r2SCAN meta-GGA run on RbCa2RhH8 (space group P-3m1, No. 164) finished: enthalpy of formation = -0.52 eV per atom
r²SCAN+D4 run on ScZr2O5Br (space group P21/m) finished: enthalpy of formation = -3.53 eV per atom
r²SCAN+rVV10 run on Rb2TlAgBr6 (space group P21/c, No. 14) finished: enthalpy of formation = -1.17 eV per atom
r²SCAN+rVV10 run on ArCs2PdBr6 (space group Fm-3m, No. 225) finished: enthalpy of formation = -1.02 eV per atom
r2SCAN meta-GGA run on RbY3S4 (space group R-3m) finished: enthalpy of formation = -2.20 eV per atom
r2SCAN meta-GGA run on InNbO3 (space group Fd-3m, No. 227) finished: enthalpy of formation = -2.28 eV per atom
r2SCAN meta-GGA run on LiSr2SbO (space group P4/mmm, No. 123) finished: enthalpy of formation = -1.81 eV per atom
r2SCAN meta-GGA run on W2ReAlSi5 (space group I4mm, No. 107) finished: enthalpy of formation = -0.37 eV per atom